Calculated properties

## a-Al₂O₃ (7.2 OH/nm²), reaction [C2H3O2]* + MoCp2H2 → H* + [C2H3O2]MoH(C5H5)2* (MoCp2H2 = bis(cyclopentadienyl)dihydridomolybdenum) at a full inhibitor layer of acetic acid (bound by AcOH + OH* → C2H3O2* + H2O; 5.4 per nm²), 1.11 nm² periodic slab, gas held at 10 Pa
transition-state theory on ωB97M-V//r2SCAN+rVV10 results
remark: not checked against measurements; a higher saddle may lie on the way; an unconfirmed saddle; one patch of a glass that a learned potential made; other bonds change too; the product can fall back, so it assumes a further step that takes 1 s; the reference layer relaxed to a lower form; the slab has a lower form; with estimated vibrations
log10(r_net / s⁻¹) per site at 150 °C, competing reactions neglected: -31.9
log10(r_net / s⁻¹) per site at 250 °C, competing reactions neglected: -26.0
log10(r_net / s⁻¹) per site at 350 °C, competing reactions neglected: -23.1

## β-Si₃N₄(0001) surface terminated with 6.0 OH nm⁻² and 6.0 NH nm⁻², reaction Ru(tmm)(CO)3 → Ru(tmm)(CO)2* + CO (Ru(tmm)(CO)3 = tricarbonyl(trimethylenemethane)ruthenium), 1.50 nm² periodic slab, gas held at 10 Pa
transition-state theory on optB88-vdW//r2SCAN+rVV10 results
remark: r2SCAN+rVV10 missed its lab check on sticking probabilities; the slab has a lower form; with estimated vibrations
log10(r_net / s⁻¹) per site at 150 °C, competing reactions neglected: -12.0
log10(r_net / s⁻¹) per site at 250 °C, competing reactions neglected: -9.8
log10(r_net / s⁻¹) per site at 350 °C, competing reactions neglected: -8.2
log10(r_net / s⁻¹) per site at 450 °C, competing reactions neglected: -7.0

## amorphous SiO2 with 4.1 OH per nm², reaction O-[C3H9Si]* + Mo(NtBu)2(NMe2)2 → O-Mo(NtBu)2(NMe2)* + [C3H9Si]NMe2 (Mo(NtBu)2(NMe2)2 = bis(tert-butylimido)bis(dimethylamido)molybdenum) at a full inhibitor layer of (dimethylamino)trimethylsilane (bound by SiMe3(NMe2) + H* → SiC3H9* + C2H7N; 2.8 per nm²), 1.45 nm² cell, gas at 10 Pa
transition-state theory on optB88-vdW//r2SCAN+rVV10 results
remark: not checked against measurements; from a constrained structure, not a true saddle; one patch of a glass that a learned potential made; the slab has a lower form; with estimated vibrations
log10(r_net / s⁻¹) per site at 150 °C, competing reactions neglected: -26.8
log10(r_net / s⁻¹) per site at 250 °C, competing reactions neglected: -23.2
log10(r_net / s⁻¹) per site at 350 °C, competing reactions neglected: -20.8

## bare W(110), reaction AlMe2(OiPr) → AlMe(OiPr)* + Me* (AlMe2(OiPr) = isopropoxodimethylaluminium) at a full inhibitor layer of (dimethylamino)trimethylsilane (bound by SiMe3(NMe2) → SiC5H14N* + ½ H2; 2.0 per nm²), 1.48 nm² cell, gas at 10 Pa
transition-state theory on rev-vdW-DF2//r2SCAN+rVV10 results
remark: not checked against measurements; from a constrained structure, not a true saddle; the product can fall back, so it assumes a further step that takes 1 s; the top may be a constrained point on the way into the layer; with estimated vibrations
log10(r_net / s⁻¹) per site at 150 °C, competing reactions neglected: -5.5
log10(r_net / s⁻¹) per site at 250 °C, competing reactions neglected: -4.9
log10(r_net / s⁻¹) per site at 350 °C, competing reactions neglected: -6.4

## bare Cu(111), reaction [C4H4N]* + Hf(NMe2)4 → NMe2* + [C4H4N]Hf(NMe2)3* (Hf(NMe2)4 = tetrakis(dimethylamido)hafnium) at a full inhibitor layer of pyrrole (bound by pyrrole → C4H4N* + ½ H2; 4.0 per nm²), 1.48 nm² cell, gas at 10 Pa
transition-state theory on rev-vdW-DF2//r2SCAN+rVV10 results
remark: not checked against measurements; a product has no bond to the surface, and might desorb; the product can fall back, so it assumes a further step that takes 1 s; with estimated vibrations
log10(r_net / s⁻¹) per site at 150 °C, competing reactions neglected: -20.3
log10(r_net / s⁻¹) per site at 250 °C, competing reactions neglected: -18.5
log10(r_net / s⁻¹) per site at 350 °C, competing reactions neglected: -18.5

## clean Mo(110) surface, reaction Mo(MeCp)(CO)2(NO) → Mo(MeCp)(CO)2(NO)* (between the inhibitors; Mo(MeCp)(CO)2(NO) = dicarbonyl(methylcyclopentadienyl)(nitrosyl)molybdenum) at a full inhibitor layer of butanethiol (bound by BuSH → C4H9S* + ½ H2; 5.9 per nm²), less one molecule per cell,, 1.54 nm² periodic slab, gas held at 10 Pa
transition-state theory on optB88-vdW//r2SCAN+rVV10 results
remark: not checked against measurements; from a constrained structure, not a true saddle; other bonds change too; the inhibitors move aside, over an unknown barrier; the top may be a constrained point on the way into the layer; with estimated vibrations
log10(r_net / s⁻¹) per site at 150 °C, competing reactions neglected: -9.9
log10(r_net / s⁻¹) per site at 250 °C, competing reactions neglected: -8.4
log10(r_net / s⁻¹) per site at 350 °C, competing reactions neglected: -7.3

## a-Ta₂O₅ (4.7 OH/nm²), reaction O-H* + MoCl5 → O-MoCl4* + HCl at a full inhibitor layer of butanethiol (bound by BuSH + OH* → C4H9S* + H2O; 3.1 per nm²), 1.27 nm² periodic slab, gas held at 10 Pa
transition-state theory on HSE06-D3(BJ)//r2SCAN+rVV10 results
remark: not checked against measurements; from a constrained structure, not a true saddle; one patch of a glass that a learned potential made; other bonds change too; the reference layer relaxed to a lower form; the slab has a lower form; with estimated vibrations
log10(r_net / s⁻¹) per site at 250 °C, competing reactions neglected: 4.1
log10(r_net / s⁻¹) per site at 400 °C, competing reactions neglected: 4.1
log10(r_net / s⁻¹) per site at 550 °C, competing reactions neglected: 4.0

## amorphous TiO₂ at 4.1 OH per nm² with surface O-MoCl₄* formed via O-H* + MoCl₅ → O-MoCl₄* + HCl, reaction MoCl4* + H2 → MoHCl3* + HCl, 1.46 nm² periodic slab, gas held at 10 Pa
transition-state theory on r2SCAN+rVV10 results
remark: not checked against measurements; one patch of a glass that a learned potential made
log10(r_net / s⁻¹) per site at 150 °C, competing reactions neglected: -12.9
log10(r_net / s⁻¹) per site at 250 °C, competing reactions neglected: -9.4
log10(r_net / s⁻¹) per site at 350 °C, competing reactions neglected: -7.0
log10(r_net / s⁻¹) per site at 450 °C, competing reactions neglected: -5.3

## clean Pt(111) surface, reaction Mo(cht)(CO)3 → Mo(cht)(CO)2* + CO* (Mo(cht)(CO)3 = tricarbonyl(cycloheptatriene)molybdenum), 1.07 nm² periodic slab, gas held at 10 Pa
transition-state theory on rev-vdW-DF2//r2SCAN+rVV10 results
remark: this method missed its lab check on sticking probabilities; a lower, reacted state exists; crowded by its periodic images; its electronic state is in doubt; the adsorbed molecule has a nearly broken bond; the product can fall back, so it assumes a further step that takes 1 s
log10(r_net / s⁻¹) per site at 150 °C, competing reactions neglected: 0.6
log10(r_net / s⁻¹) per site at 250 °C, competing reactions neglected: 0.8
log10(r_net / s⁻¹) per site at 350 °C, competing reactions neglected: 1.0
log10(r_net / s⁻¹) per site at 450 °C, competing reactions neglected: 1.1

## a-HfO₂ (6.7 OH/nm²), reaction tBuCOOH → O2CtBu* + H* (by O-H scission; tBuCOOH = pivalic acid), 1.19 nm² periodic slab, gas held at 10 Pa
transition-state theory on ωB97M-V//r2SCAN+rVV10 results
remark: r2SCAN+rVV10 missed its lab check on sticking probabilities; a lower path may exist; an unconfirmed saddle; one patch of a glass that a learned potential made; other bonds change too; the product can fall back, so it assumes a further step that takes 1 s; with estimated vibrations
log10(r_net / s⁻¹) per site at 150 °C, competing reactions neglected: 1.6
log10(r_net / s⁻¹) per site at 250 °C, competing reactions neglected: 1.2
log10(r_net / s⁻¹) per site at 350 °C, competing reactions neglected: -0.6
log10(r_net / s⁻¹) per site at 450 °C, competing reactions neglected: -2.5

## clean Ru(0001) surface, reaction C6H15O3Si* + H2O → Si(nPr)(OMe)3 + OH* at a full inhibitor layer of trimethoxy(propyl)silane (bound by Si(nPr)(OMe)3 → SiC6H15O3* + ½ H2; 1.9 per nm²), 1.57 nm² periodic slab, gas held at 10 Pa
transition-state theory on r2SCAN+rVV10 results
remark: this method missed its lab check on layers' densities and losses; the loss may only thin the layer
log10(r_net / s⁻¹) per site at 150 °C, competing reactions neglected: -5.7
log10(r_net / s⁻¹) per site at 250 °C, competing reactions neglected: -4.5
log10(r_net / s⁻¹) per site at 350 °C, competing reactions neglected: -3.8
log10(r_net / s⁻¹) per site at 450 °C, competing reactions neglected: -3.2

## monoclinic ZrO₂(1̄11), hydroxylated (4.5 bridging OH per nm²), reaction C5H7O2* + H2O → Hacac + OH* at a full inhibitor layer of acetylacetone (enol) (bound by Hacac + OH* → C5H7O2* + H2O; 3.0 per nm²), 1.33 nm² periodic slab, gas held at 10 Pa
transition-state theory on r2SCAN+rVV10 results
remark: this method missed its lab check on layers' densities and losses; an upper limit; the loss may only thin the layer
log10(r_net / s⁻¹) per site at 150 °C, competing reactions neglected: -8.4
log10(r_net / s⁻¹) per site at 250 °C, competing reactions neglected: -6.8
log10(r_net / s⁻¹) per site at 350 °C, competing reactions neglected: -5.7
log10(r_net / s⁻¹) per site at 450 °C, competing reactions neglected: -4.8

## bare TiN(100) slab, reaction Ru(EtCp)2 → C14H17Ru* + H* (by C-H scission, on the surface's metal atoms; Ru(EtCp)2 = bis(ethylcyclopentadienyl)ruthenium) at a full inhibitor layer of aniline (bound by aniline → C6H6N* + ½ H2; 4.5 per nm²), 1.78 nm² periodic slab, gas held at 10 Pa
transition-state theory on rev-vdW-DF2//r2SCAN+rVV10 results
remark: not checked against measurements; from a constrained structure, not a true saddle; the final products' energy is unknown; with estimated vibrations
log10(r_net / s⁻¹) per site at 150 °C, competing reactions neglected: -30.6
log10(r_net / s⁻¹) per site at 250 °C, competing reactions neglected: -24.9
log10(r_net / s⁻¹) per site at 350 °C, competing reactions neglected: -21.1